| compound | space group | functional | result |
|---|---|---|---|
| Bi1 Mn1 O6 Pb1 | P-31c, #163 | DFT (r2SCAN) | Mn–O nearest-neighbor distance 1.90 Å; Bi–O nearest-neighbor distance 2.11 Å; Pb–O nearest-neighbor distance 2.36 Å |
| Al2 Ni1 Sc3 | P4/mmm, #123 | DFT (r2SCAN) | Sc–Ni nearest-neighbor distance 2.74 Å; Sc–Al nearest-neighbor distance 2.92 Å |
| Mg3 Rh5 Si6 | Pmmn, #59 | DFT (r2SCAN) | Rh–Si nearest-neighbor distance 2.37 Å; Mg–Si nearest-neighbor distance 2.67 Å; Mg–Rh nearest-neighbor distance 2.70 Å |
| hexagonal Na<sub>3</sub>Bi | P6<sub>3</sub>/mmc, #194 | r2SCAN+rVV10 | Na–Bi nearest-neighbor distance 3.12 Å |
| Sn2 Ta3 V3 | R32, #155 | DFT (r2SCAN) | Ta–V nearest-neighbor distance 2.57 Å; V–Sn nearest-neighbor distance 2.84 Å |
| Ni3 O16 P4 V1 | Pm, #6 | r2SCAN+U | P–O nearest-neighbor distance 1.47 Å; V–O nearest-neighbor distance 1.77 Å; Ni–O nearest-neighbor distance 1.91 Å |
| FeIn2SnO6 | P1 | r2SCAN+U | Fe–O nearest-neighbor distance 2.03 Å; Sn–O nearest-neighbor distance 2.04 Å; In–O nearest-neighbor distance 2.11 Å |
| BaAc2Pu3Te6 | C2/m | r2SCAN+rVV10 | Pu–Te nearest-neighbor distance 3.17 Å; Ac–Te nearest-neighbor distance 3.33 Å; Ba–Te nearest-neighbor distance 3.38 Å |
| Co1 Ni8 | I4/mmm, #139 | DFT (r2SCAN) | Ni–Ni nearest-neighbor distance 2.43 Å; Co–Ni nearest-neighbor distance 2.45 Å |
| Ce3 N6 Nd1 Pr2 | C2/m, #12 | DFT (r2SCAN) | Ce–N nearest-neighbor distance 2.50 Å; Nd–N nearest-neighbor distance 2.60 Å; Pr–N nearest-neighbor distance 2.62 Å |
| Au1 C2 Nb4 S1 | P-6m2, #187 | DFT (r2SCAN) | Nb–C nearest-neighbor distance 2.17 Å; Nb–S nearest-neighbor distance 2.58 Å; Nb–Au nearest-neighbor distance 2.90 Å |
| Sr2VMoO6 | P4/mmm | r2SCAN+U | V–O nearest-neighbor distance 1.86 Å; Mo–O nearest-neighbor distance 1.97 Å; Sr–O nearest-neighbor distance 2.67 Å |
| As1 Ba1 O6 Ta1 | P312, #149 | DFT (r2SCAN) | As–O nearest-neighbor distance 1.85 Å; Ta–O nearest-neighbor distance 1.99 Å; Ba–O nearest-neighbor distance 2.71 Å |
| Br2 Ca1 N2 | C2/m, #12 | r2SCAN+rVV10 | N–N nearest-neighbor distance 1.09 Å; Ca–Br nearest-neighbor distance 2.89 Å |
| Ni1 P4 | C2/c, #15 | DFT (r2SCAN) | P–P nearest-neighbor distance 2.21 Å; Ni–P nearest-neighbor distance 2.24 Å |
| Mg4 P2 Ru5 | Pbam, #55 | DFT (r2SCAN) | Ru–P nearest-neighbor distance 2.27 Å; Mg–Ru nearest-neighbor distance 2.71 Å |
| Cu1 Ga2 Te4 | I-42m, #121 | r2SCAN+rVV10 | Cu–Te nearest-neighbor distance 2.56 Å; Ga–Te nearest-neighbor distance 2.62 Å |
| Cl6 Hf1 In1 Li1 | P-31c, #163 | r2SCAN+rVV10 | Hf–Cl nearest-neighbor distance 2.46 Å; Li–Cl nearest-neighbor distance 2.54 Å; In–Cl nearest-neighbor distance 3.11 Å |
| C<sub>9</sub>H<sub>11</sub>AlN<sub>2</sub> | C2/m, #12 | r2SCAN+rVV10 | H–C nearest-neighbor distance 1.08 Å; N–C nearest-neighbor distance 1.33 Å; C–C nearest-neighbor distance 1.38 Å; N–Al nearest-neighbor distance 1.91 Å |
| Hf1 Ru2 Ta1 | P4/mmm, #123 | DFT (r2SCAN) | Ta–Ru nearest-neighbor distance 2.74 Å; Hf–Ru nearest-neighbor distance 2.79 Å |
| Sr4ScV3O12 | I4/mmm | r2SCAN+U | V–O nearest-neighbor distance 1.83 Å; Sc–O nearest-neighbor distance 2.05 Å; Sr–O nearest-neighbor distance 2.74 Å |
| As4 Ca3 Cu2 Ni2 | P-3m1, #164 | DFT (r2SCAN) | Ni–As nearest-neighbor distance 2.27 Å; Cu–As nearest-neighbor distance 2.33 Å; Ca–As nearest-neighbor distance 2.97 Å |
| Al10 Au5 Gd2 Si2 | I4/mmm, #139 | DFT (r2SCAN) | Au–Si nearest-neighbor distance 2.40 Å; Au–Al nearest-neighbor distance 2.56 Å; Gd–Si nearest-neighbor distance 3.18 Å |
| Y4P3Se | I4/mmm | DFT (r2SCAN) | Y–P nearest-neighbor distance 2.76 Å; Y–Se nearest-neighbor distance 2.85 Å |